We ran r2SCAN meta-GGA on the 11 O atoms (those within 4 Å of the defect) at an O vacancy (charge +2; the missing O was bonded to 3 In and 1 Ga; nearest metals In at 2.3 Å, Ga at 2.4 Å, In at 2.6 Å, In at 2.8 Å and In at 3.8 Å) in amorphous In-Ga oxide (In:Ga = 1:1) (remark: not checked against measurements; a learned potential made the glass; without the cell's charged background, about 0.2 eV higher per unit of positive charge) and found that its average initial-state O 1s BE shift vs. the same atoms in the defect-free cell is 0.24 eV.
When the reaction H(g) → H(surface) on 9.8 H atoms nm⁻² on initially bare Si₀.₅Ge₀.₅(100) with p(2×2) buckled dimers (surface unit cell of 1.23 nm²) is calculated with rev-vdW-DF2//r2SCAN+rVV10 (remark: r2SCAN+rVV10 missed its lab check on metals; a rebuilt layer, which a real surface needn't reach; one random arrangement of the alloy), the mean energy change of the reaction on going from zero to this coverage is -2.89 eV.
We ran r2SCAN+rVV10//rev-vdW-DF2 on the reaction chd* → cyclo[CH₂CHCHCHCHCH]* + H* on Mo(110) precovered with 5.3 Br per nm² (1.12 nm² cell, chd: 1,3-cyclohexadiene) (remark: the same calculation in rev-vdW-DF2 missed its lab check on clean surfaces' barriers; the layer rearranges into a higher form than its reference, and a lower one may exist; any barrier to entering the layer is left out) and found that its saddle-point energy with respect to the gaseous reactant is -1.42 eV.
When the reaction As-As + H2 → As-H + H-As of one molecule with one As-As bond in glassy As₂Se₃ (arithmetic mean across 2 typical bonds) is calculated with r2SCAN+rVV10 (remark: barely checked against measurements; a learned potential made the glass; probably about 0.2 eV too low, to judge by coupled cluster on molecules; many such bonds gave no path), the barrier height ΔE‡ relative to the infinitely separated molecule and glass is 1.86 eV and the reaction barrier measured from the molecule's most stable state beside the bond is 1.74 eV.
When the reaction NiBr* + F* + HBr(g) → NiBr2* + HF(g) at a top Ni atom (originally bonded to 5 F) on (110) surface of NiF₂ (surface unit cell of 1.20 nm²) is calculated with RPBE//r2SCAN+rVV10 (remark: not checked against measurements; a state may be metastable), the ligand uptake energy (negative = exothermic) is -0.33 eV.
We ran HSE06 (relaxed in HSE06) on interstitial O₂ in a-InGaZnO with In:Ga:Zn = 3:1:2 (remark: a learned potential made the glass; not checked against measurements, and a related check on crystals missed) and found that its standard deviation across sites adjacent to voids of the effective correlation energy U is 0.45 eV.
We ran HSE06 hybrid DFT on a Sb-on-Al substitution (Sb_Al) in InAlP₂ in #115 and found that its (2+/+) charge transition level above the VBM is 0.96 eV, its (2+/+) charge transition level below the CBM is 1.31 eV, its (+/0) charge transition level above the VBM is 1.27 eV, its (+/0) charge transition level below the CBM is 0.99 eV, its (0/-) charge transition level above the VBM is 2.11 eV and its (0/-) charge transition level below the CBM is 0.16 eV.
We ran r2SCAN+rVV10 on a C atom (bonded to H and 2 O, and to O of the surface) of intact adsorbed HCOOH on hydroxylated w-ZnO(0001) with a bridging OH coverage of 5.6 nm⁻² (adsorbed at an areal density of 0.92/nm²) (remark: the slab has an unscreened polarization field; at best metastable, as a reacted form is lower; a bond of the surface opens) and found that its r(C-H) is 1.10 angstrom, its shortest C–O bond length is 1.29 angstrom, its longest C–O bond length is 1.48 angstrom, its adsorbate–surface C–O bond length is 1.48 angstrom and its height along the surface normal, measured from the adsorbate-free slab's topmost heavy atom is 1.1 angstrom.
When C on O's site in Cu2O in Pn-3m is calculated with G0W0 from r2SCAN + r2SCAN relaxation energies (remark: spin-orbit coupling matters here, and is left out; a charge may not be stable; a doubtful quasiparticle; not converged with the cell's size; not checked against measurements), the (+/0) charge transition level above the VBM is 0.04 eV.
We ran r2SCAN meta-GGA on an H atom (neighbours Ga at 1.57 Å (which has 3 O); nearest O at 2.72 and 2.76 Å) at an O vacancy holding one H (charge +1; as H on metal; the missing O was bonded to 2 Ga and 1 Zn; nearest metals Ga at 1.6 Å, Zn at 2.6 Å, Ga at 2.7 Å, Ga at 2.9 Å and Ga at 3.1 Å) in amorphous mixed oxide of indium, gallium and zinc in the atomic proportions 1:2:1 (remark: such values missed their lab check, which had only other elements; a learned potential made the glass) and found that its C_Q (e²qQ/h) of ²H is 0.069 MHz and its quadrupolar asymmetry parameter ηQ is 0.07.
When the gas-phase dissociation BMe2(acac) → BMe(acac) + CH3 (acac: acetylacetonato) is calculated with B2GP-PLYP-D3(BJ)//ωB97X-D3(BJ) (remark: not checked against measurements), the BDE(0 K) is 2.26 eV.
When the reaction [CH3][N]1[SiH]2[N]([CH3])[C]12[CH3]* → cyclo[C(CH3)(NCH3)N(CH3)SiH]* on Ni/Si-terminated NiSi(010) (axes b < a < c) is calculated with rev-vdW-DF2 (remark: not checked against measurements; a pose with a barely broken bond is lower), the energy change of the surface reaction, each species adsorbed on its own is 0.43 eV.
We ran LAK on r2SCAN geometries on an O atom (bonded to 3 Ga; 2.79 Å from the defect) at an O vacancy holding one H (charge -1; as H on metal; the missing O was bonded to 1 In and 3 Ga; nearest metals Ga at 1.7 Å, Ga at 1.9 Å, Ga at 2.2 Å, In at 2.5 Å and Ga at 3.4 Å) in amorphous indium gallium oxide with an atomic In:Ga ratio of 1:2 (remark: such values missed their lab check; a learned potential made the glass; it may ionize in a larger cell; metals trap two of the electrons, and in HSE06 such forms are almost never as stable as charge +1) and found that its ¹⁷O quadrupolar coupling constant C_Q is -4.79 MHz.
We ran r2SCAN+rVV10 on a surface O atom (bonded to H and Zr, and to Zr of the adsorbate; 0.2 Å above the adsorbate-free surface's top heavy atom) beside the adsorbed product of the step (O)2Zr(NEtMe)2* + H2O → (O)2Zr(NEtMe)(OH)* + HNEtMe (earlier: Zr(NEtMe)4 binds at O-H and loses NEtMe as HNEtMe, then the grafted group loses NEtMe as HNEtMe to another O-H) on hydroxylated monoclinic ZrO2(-111), with 4.5 bridging OH per nm² (coverage 0.75 per nm²) (remark: the product may have lower forms) and found that its r(O-H) is 0.96 angstrom, its r(O-Zr) is 2.26 angstrom and its O–Zr(ads) bond length is 2.30 angstrom.
When InGaZnO4 (R3m) with Re on 11.1% of the Zn sites (1.4×10²¹ cm⁻³) (crystal with Ga and Zn in separate layers, periodic array of neutral dopants, at the undoped r2SCAN lattice, site symmetry 1, no spin-orbit coupling) is calculated with r2SCAN meta-GGA (remark: the same calculation in HSE06 missed its lab check; another form is close in energy, and other methods may prefer it), the calculated band gap change of the undoped host at the same electron concentration in a jellium background is -0.002 eV, the blue shift of the absorption edge of the undoped host at the same electron concentration in jellium is 1.354 eV, the optical effective mass of the undoped host with the same number of electrons added in a jellium background is 0.465 m_e and the intraband plasma frequency of the pure host at equal electron doping with a homogeneous neutralizing background is 2.01 eV.
We ran rev-vdW-DF2//r2SCAN+rVV10 on the etch step F2(g) → F (on the site's neighbour Si) + F (on the site's own Si), with the surface's Si-Si parted (the first reaction of F2 near the Si-Si back bond of (*Si)(*SiF)2SiF) on F-Si(110) surface with each top Si atom singly terminated (1.25 nm² supercell) (remark: not checked against measurements) and found that its reactant adsorption energy (negative if bound) is -0.10 eV and its ΔE_rxn from isolated reactants to product is -6.49 eV.
We ran HSE06 hybrid DFT on a Si dangling bond (backed by two O and one Si) with added OH near the interface of SiO2 on Si(111) (within non-crystalline SiO₂, 1.4 Å from interface no. 1) (remark: one site in one model; the site was built around H, so may be tight; a lower structure may be missing; not checked against measurements) and found that its ΔE_rxn for passivation against O₂ and H₂ molecules at a mid-gap EF of Si (negative exothermic) is -5.21 eV and its defect passivation energy with H₂O as the reactant and 1/2 H₂ as the byproduct (Fermi energy at the center of the silicon bandgap, negative if exothermic) is -2.60 eV.
We ran r2SCAN+rVV10 on rock salt ZnO with Li on 8.33% of the cation sites and compensating vacancies on 4.17% of the O sites (stress-free, one quasi-random Zn44Li4O46 cell) and found that its Q_Bader(Zn), mean is 1.32 e, its Q_Bader(Li), mean is 0.91 e and its Q_Bader(O), mean is -1.34 e.
When *IrF₆ → *IrF₅ + *F on Ir(111) predosed with boron to 21.3 atoms nm⁻² (1.03 nm² surface supercell) is calculated with r2SCAN+rVV10//rev-vdW-DF2 (remark: the same calculation in rev-vdW-DF2 missed its lab check on clean surfaces' barriers; the surface itself rearranges; the search may have missed a lower arrangement of the layer), the saddle-point energy with respect to the gaseous reactant is -5.21 eV.
When the reaction Zn-O + NH3 → Zn-NH2 + H-O of one molecule with one Zn-O bond in glassy ZnSnO₃ (for one 2.01 Å bond chosen for a low-energy transition state, attacked Zn bonded to 4 O, leaving O bonded to 2 Sn and 1 Zn at 98° and 132° to that bond) is calculated with transition-state theory on r2SCAN+rVV10 (remark: not checked against measurements; a learned potential made the glass; other bonds change too; the search is unsure in glasses with a metal; rough, as the saddle's unstable mode wasn't resolved; the energy may include a settling of the glass; a higher saddle may lie on the way; no tunnelling or back reaction), the log10 of the rate in s⁻¹, normalized per bond, at the equilibrium gas loading for 1 bar and 400 °C is -1.4 and the log10 of the rate in s⁻¹, normalized per bond, at the equilibrium gas loading for 1 bar and 900 °C is 1.0.
When an Y-on-Ca substitution (Y_Ca) in α-calcium difluoride (total magnetic moment 1 μB for q = 0 and 0 μB for q = -1, metastable configuration at q = 0) is calculated with r2SCAN meta-GGA (remark: one charge is never the lowest (negative U); such values missed their lab check), the structural relaxation energy of the q = 0 state from the atomic positions of the q = -1 state is 1.33 eV, the dimensionless Huang–Rhys coupling constant S for the defect relaxing in charge state 0 from its charge -1 geometry is 34, the ħΩ (charge 0, 0/-1 configuration coordinate) is 31 meV, the structural relaxation energy of the q = -1 state from the atomic positions of the q = 0 state is 1.22 eV, the dimensionless Huang–Rhys coupling constant S for the defect relaxing in charge state -1 from its charge 0 geometry is 30 and the ħΩ (charge -1, 0/-1 configuration coordinate) is 31 meV.
We ran r2SCAN meta-GGA on an ordered alloy with N on 1 of 8 As sites in GaAs in F-43m (neutral Ga8As7N cell of symmetry F-43m, in tension along [111], other stresses relaxed) and found that its energy relative to the unstrained structure at 1% tensile strain is 0.9 meV per atom, its energy relative to the unstrained structure at 2.5% tensile strain is 5.6 meV per atom, its energy relative to the unstrained structure at 3.8% tensile strain is 12.5 meV per atom, its energy relative to the unstrained structure at 4.4% tensile strain is 16.8 meV per atom, its energy relative to the unstrained structure at 5% tensile strain is 21.9 meV per atom and its energy relative to the unstrained structure at 6.2% tensile strain is 33.2 meV per atom.
When WO(C₂H₄)Cl₃* dissociation into WOCl₃* and C₂H₄* on W(110) is calculated with harmonic transition-state theory on r2SCAN+rVV10//rev-vdW-DF2 (remark: the same calculation in rev-vdW-DF2 missed its lab check on barriers; only an estimate, as no saddle converged), the log10(kf/s⁻¹) at 200 °C is 3.6, the log10(kf/s⁻¹) at 300 °C is 5.3, the log10(kf/s⁻¹) at 400 °C is 6.5 and the log10 of the site-normalized backward rate constant in s⁻¹ at unit coverages, 300 °C is -2.2.
When the gas-phase ligand exchange Cu(dmap)2 + Al(CH3)3 → Cu(dmap)(CH3) + Al(dmap)(CH3)2 (dmap: 1-dimethylamino-2-propoxide) is calculated with transition-state theory with Eckart tunneling on PBE0-D3(BJ)//ωB97X-D3(BJ) (remark: not checked against measurements; overstated, as the saddle lies below the reactants; the pair may be trapped as a complex), the log₁₀ of the rate coefficient in cm³ molecule⁻¹ s⁻¹ at 100 °C in the high-pressure limit is -9.9, the log₁₀ of the rate coefficient in cm³ molecule⁻¹ s⁻¹ at 200 °C in the high-pressure limit is -11.1, the log₁₀ of the rate coefficient in cm³ molecule⁻¹ s⁻¹ at 300 °C in the high-pressure limit is -12.0 and the log₁₀ of the rate coefficient in cm³ molecule⁻¹ s⁻¹ at 400 °C in the high-pressure limit is -12.6.
We ran RPBE//rev-vdW-DF2 on the reaction Al(CH3)2Cl2* → Al(CH3)Cl2* + CH3* on Al/Cu-terminated θ-CuAl2(101) (remark: this method puts whole depositions too far uphill) and found that its energy change of the surface reaction, each species adsorbed on its own is -0.24 eV.
We ran PBEsol on HSE06 geometries on a Sr-on-Ga substitution (Sr_Ga) in beta-gallia (charge 0, spin 1/2, on the Ga site with 6 O at a mean 2.00 Å, about C1 symmetry, nucleus: Ga with 4 O at 1.81 to 1.90 Å, 1.9 Å from the atom with the most spin) (remark: a lower, rearranged state exists) and found that its e²qQ/h for ⁶⁹Ga is 21.3 MHz and its atomic spin population (Voronoi partitioning) is -0.002 electrons.
When a Pt-on-Mg substitution (Pt_Mg) in MgO (magnesia) (charge +1, spin 1/2, about D4h symmetry, nucleus: O with 1 Pt at 2.06 Å and 5 Mg at 2.13 to 2.18 Å, 2.06 Å from the atom with the most spin, mean of 4 alike) is calculated with PBEsol on HSE06 geometries, the ¹⁷O Fermi contact term is -8.60 MHz, the axial component of the ¹⁷O hyperfine tensor, (A∥ − A_iso)/2 is -2.90 MHz, the ¹⁷O quadrupole coupling constant is -6.19 MHz and the atomic spin population (Voronoi partitioning) is 0.014 electrons.
When antipolar orthorhombic Pbca Hf₀.₅Zr₀.₅O₂ with an erbium cation fraction of 6.25% and a compensating oxygen-vacancy concentration of 1.56% of O sites (εxx = εyy = +2% referred to the polar phase's (111) plane, this phase's own lowest-energy orientation, one SQS realization, Hf₁₅Zr₁₅Er₂O₆₃) is calculated with DFT (PBEsol) (remark: not checked against measurements), the energy relative to the polar o-phase (Pca2_1) film is -6.9 meV per formula unit.
We ran ωB97X-D3(BJ) on a ligand-transfer intermediate in the gas-phase reaction Hf(CH₃O)₄ + SiH₂Cl₂ → Hf(CH₃O)₃Cl + SiH₂ClOCH₃ (singlet state, old and new bonds both present) and found that its entropy relative to the separated reactants at 298 K and 1 bar is -179.5 J/(mol K) and its Hirshfeld group charge Q of the atoms originating from the first reactant is 0.12 e.
We ran r2SCAN-D4//ωB97X-D3(BJ) on the gas-phase dissociation Co(CO)(NO)(NMe3) → Co(NO)(NMe3) + CO (remark: not checked against measurements) and found that its BDE(0 K) is 2.01 eV.
When a Si-on-Hf substitution adjacent to a S-on-O substitution (Si_Hf–S_O) in monoclinic hafnium dioxide (charge -1, spin 1/2, on the O site with 4 Hf at a mean 2.20 Å, about C1 symmetry, nucleus: Si with 3 O at 1.66 to 1.70 Å and 1 S at 2.26 Å, part of the defect and with the most spin) is calculated with PBEsol on HSE06 geometries (remark: this charge is never the stable one), the atomic spin population (Voronoi partitioning) is 0.325 electrons.
We ran PBE0-D3(BJ)//ωB97X-D3(BJ) on the product complex of the gas-phase ligand exchange Co(Me-amd)2 + Al(CH3)3 → Co(Me-amd)(CH3) + Al(Me-amd)(CH3)2 (quartet; Me-amd: N,N'-dimethylacetamidinate) (remark: not checked against measurements) and found that its H_rel (298 K, separated reactants as zero) is -164.8 kJ mol⁻¹.